Calculated properties

Formula	Space group	Theory	Principal component of the electric field gradient at the indium site [×10²¹ V/m²]	EFG asymmetry (In)	Absolute value of eQV_zz/h at the indium nucleus [MHz]	Maximum indium nuclear quadrupole resonance (NQR) frequency [MHz]	Principal component of the electric field gradient at the arsenic site [×10²¹ V/m²]	EFG asymmetry (As)
Ca$_{3}$InAs$_{2}$N	Immm	r2SCAN	-15.5	0.10	289	48.1	10.9	0.96